Calculated properties

CsKTl2O2 (P-1); MACE-MPA-0+D3(BJ) (machine-learned potential); volume 25.5 Å³/atom
Li4Mn3FeAs4O16 (Pm); r2SCAN (remark: not the ground state); volume 11.4 Å³/atom